Calculated properties

Ba2Ag2Al [Immm]
functional: PET-OMAD-S (machine-learned potential)
formation energy per atom: -0.2 eV per atom

In3PSb2 [Imm2]
functional: PBEsol
formation energy per atom: -0.1 eV per atom

Al5P2As3 [I-4m2]
functional: r²SCAN-L
formation energy per atom: -0.7 eV per atom

Ga2Se2S [Cm]
functional: rVV10
formation energy per atom: -0.5 eV per atom

NiZnAs [F-43m]
functional: RPA@r²SCAN
formation energy per atom: -0.3 eV per atom

Ti3Ru4Al [R-3m]
functional: PET-MAD-S 1.6 (machine-learned potential)
formation energy per atom: -0.9 eV per atom

Li4CuBr5 [R3m]
functional: vdW-DF-cx
formation energy per atom: -1.5 eV per atom

Zr6SnSi [Pm-3]
functional: MS-B86bl
formation energy per atom: -0.4 eV per atom

LiZrIrSn [F-43m]
functional: LDA
formation energy per atom: -0.8 eV per atom

In2SSe2 [C2/m]
functional: r2SCAN
formation energy per atom: -0.7 eV per atom

NiAg [R-3m]
functional: LDA
remark: doubtful: it includes the strain energy of another functional's geometry
formation energy per atom: 0.2 eV per atom

MoPt [P21/m]
functional: r2SCAN
formation energy per atom: -0.2 eV per atom

Nb2PtAl3 [P63/mmc]
functional: r2SCAN
formation energy per atom: -0.8 eV per atom

SrAg2SiS3Se [P1]
functional: PBEsol
formation energy per atom: -0.9 eV per atom

Ag2PtF6 [R-3]
functional: r²SCAN+SOC
formation energy per atom: -1.5 eV per atom

In3Sn2 [P-3m1]
functional: r²SCAN+SOC
formation energy per atom: 0.0 eV per atom

Ta3Nb3C4 [Amm2]
functional: HSE06
formation energy per atom: -0.3 eV per atom

LiTaIrAl [F-43m]
functional: RPA@r²SCAN
formation energy per atom: -0.7 eV per atom

Pb3HgSnTe5 [R3m]
functional: rev-vdW-DF2
formation energy per atom: -0.4 eV per atom

Al4Sn [I4/m]
functional: HSE06
formation energy per atom: 0.2 eV per atom

Rh3Al [P63/mmc]
functional: LDA
formation energy per atom: -0.5 eV per atom

Cu4Zn2Si2Se5S3 [P1]
functional: HSE06
formation energy per atom: -0.6 eV per atom

Hf2SnSe5Te [Cm]
functional: r²SCAN+rVV10+SOC
formation energy per atom: -1.1 eV per atom

Hf2VMo2 [R-3m]
functional: r²SCAN+SOC
formation energy per atom: 0.1 eV per atom

Sc4Se4TeS [C2/m]
functional: SevenNet-0 (machine-learned potential)
formation energy per atom: -1.6 eV per atom

In2Ga3Al2P7 [R3m]
functional: SCAN+rVV10
remark: doubtful: it includes the strain energy of another functional's geometry
formation energy per atom: -0.5 eV per atom

Ba4LaNd3N4 [I4mm]
functional: PBEsol
formation energy per atom: -0.8 eV per atom

NbTi3Sb2P2 [P3m1]
functional: r2SCAN
formation energy per atom: -0.9 eV per atom

NbTaV [Imma]
functional: SevenNet-0 (machine-learned potential)
formation energy per atom: 0.1 eV per atom

CaAg4P2 [R-3m]
functional: LDA
remark: doubtful: it includes the strain energy of another functional's geometry
formation energy per atom: -0.3 eV per atom

TiNiGa [P-62m]
functional: PBEsol
formation energy per atom: -0.6 eV per atom

Na2InAsIBr5 [P1]
functional: r2SCAN
formation energy per atom: -1.1 eV per atom